Simulation summary

HSE06 on r²SCAN+rVV10 geometries gives AlN:Mg,Zr (16.7 and 16.7 cat%, respectively), layered hexagonal structure with the layers fixed flat (wz (0001) in-plane lattice, ε∥ = 0%, 1 SQS, Al32Mg8Zr8N48) (remark: not checked against measurements) a highest occupied level with respect to that of the wurtzite film, using the anions for alignment of 0.84 eV and a bottom of the conduction band relative to that in the wurtzite film after aligning at the anion sites of -0.66 eV.